Calculated properties

We ran r²SCAN+rVV10 on CsInTe2 in C2/c and found that its density is 4.87 g/cm³, its energy above competing phases is -66 meV/atom and its cohesive energy is 3.02 eV/atom. We ran r2SCAN on CaK6Cl8 in Fm-3m and found that its net magnetic moment is 0.00 μB/atom. When the (110) surface of Sr2AlNbO6 in Fm-3m is calculated with r2SCAN, the surface energy is 1.47 J/m2. We ran r²SCAN+rVV10 on PbAg6Br8 in Fm-3m and found that its density is 6.49 g/cm³, its energy above competing phases is 19 meV/atom and its cohesive energy is 2.81 eV/atom. When Si2CN4 in Aea2 is calculated with PBE0, the calculated band gap is 6.53 eV. We ran r2SCAN on Sn4PrLa3O14 in R-3m (remark: 4f moments left out) and found that its net magnetic moment is 0.00 μB/atom. When LiSiB in F-43m is calculated with r2SCAN, the density is 2.45 g/cm³, the energy above competing phases is 38 meV/atom and the cohesive energy is 4.32 eV/atom. We ran r²SCAN, without spin-orbit coupling, averaged at 300 K on In3Zn2CdLi3As3P3 in Pmm2 and found that its mean hole mass is 0.24 mₑ. When Ir3Pt2Tl2KTe10 in C2/m is calculated with r2SCAN, the bulk modulus is 34 GPa. We ran r2SCAN on the (11-26) surface of ZnBe4Se5 in R3m (remark: may be polar) and found that its surface energy is 0.61 J/m2. We ran HSEsol, of the electrons alone, at long wavelengths on SnYCsS4 in P-1 and found that its birefringence is 0.407 and its refractive index is 2.108. We ran r²SCAN+rVV10, for the best-conducting or the mean polarisation on SnIn22ZnO32 in R3m (remark: above a zero of ε1 at 1.49 eV that is too damped to count) and found that its energy of the lowest plasmon for the best-conducting or the mean polarisation is 16.55 eV. We ran PBEsol on the (110) surface of Nb6InSb in Pm-3 and found that its surface energy is 2.20 J/m2. When Cs4Zn7Ga3Sb13 in R3c is calculated with HSE06, the calculated band gap is 0.36 eV. We ran r2SCAN on BiCs4Sb3 in P-1 and found that its volume is 48.8 Å³/atom. We ran HSE06 on Ni3MgO7 in R-3c and found that its calculated least direct gap is 2.69 eV. We ran DD-r²SCANH with spin-orbit coupling on AlCuSi2P4 in I-4 and found that its calculated band gap is 1.67 eV. We ran GLLB-SC on rhombohedral perovskite cesium germanium chloride and found that its calculated excess of the least direct gap over the band gap in GLLB-SC is 0.00 eV. We ran r2SCAN on Ga2In6Sr3BaGe15 in R3 and found that its formation energy is -0.28 eV/atom. We ran r²SCAN+rVV10 on the (02-21) surface of TlHg3Cd3SnAs3Se12 in R3 and found that its surface energy is 0.45 J/m2. When MoV3N4 in P-6m2 is calculated with r2SCAN, the bulk modulus is 360 GPa. We ran HSEsol on Ga2AgAsS2 in P-4m2 and found that its net magnetic moment is 0.00 μB/atom. When VCr2Si6 in I4/mmm is calculated with r2SCAN, the density is 5.01 g/cm³, the energy above competing phases is 29 meV/atom, the cohesive energy is 4.71 eV/atom and the states at Fermi level is 0.29 per eV per atom. When tricalcium tungstate in R3 (temperature: 300) is calculated with r²SCAN+U, the lattice thermal conductivity along c at 300 K by the Boltzmann equation in r2SCAN+U is 4.01 W/(m K). We ran PBEsol+U on iron(III) iodate in P63 and found that its largest longitudinal piezoelectric stress coefficient is 1.76 C/m², its largest longitudinal piezoelectric strain coefficient is 43.5 pC/N, its largest longitudinal piezoelectric voltage coefficient is 289.8 mV m/N, its largest piezoelectric shear coefficient is 58.2 pC/N, its hydrostatic piezoelectric coefficient is 39.6 pC/N and its largest coupling of a longitudinal thickness vibration is 41.0 %. We ran PBEsol on V6ON5 in P-62m and found that its volume is 8.4 Å³/atom. When FeTaO4 in Cmmm (temperature: 300) is calculated with Boltzmann equation in PET-OMat, on a structure that the potential relaxed and DFT didn't, the mean lattice thermal conductivity at 300 K by the Boltzmann equation in a learned potential is 12.91 W/(m K), the lattice thermal conductivity in its best direction at 300 K by the Boltzmann equation in a learned potential is 20.46 W/(m K), the lattice thermal conductivity in its worst direction at 300 K by the Boltzmann equation in a learned potential is 6.17 W/(m K), the ratio of the best direction's lattice thermal conductivity to the worst's at 300 K by the Boltzmann equation in a learned potential is 3.32, the mean lattice thermal conductivity with one isotope of each element at 300 K by the Boltzmann equation in a learned potential is 12.93 W/(m K) and the mean width of the phonons, as a share of their frequency, at 300 K by the Boltzmann equation in a learned potential is 2.79 %. We ran r2SCAN on orthorhombic silver thiocyanate and found that its shear modulus is 6 GPa and its Young's modulus is 17 GPa. We ran Boltzmann equation in the hybrid HSE06+D3 on BeB2CN4 in P-6 (remark: relaxed again to a c axis 20% shorter than its try's) and found that its ratio of the best direction's lattice thermal conductivity to the worst's at 300 K by the Boltzmann equation in HSE06 is 86.58, its mean width of the phonons, as a share of their frequency, at 300 K by the Boltzmann equation in HSE06 is 0.58 %, its lattice thermal conductivity in its worst direction at 300 K by the Boltzmann equation in HSE06 is 2.00 W/(m K) and its mean lattice thermal conductivity in HSE06 at 300 K is 116.3 W/(m K). When AlBeCdCuTe4 in I-4 is calculated with r²SCAN+rVV10, the volume is 27.4 Å³/atom. We ran r²SCAN+rVV10 on ordered Cs0.5Na3.5Br(110) in P4/mmm and found that its work function is 2.40 eV. When InZnNS in P3m1 is calculated with HSE06, the calculated least direct gap is 1.03 eV.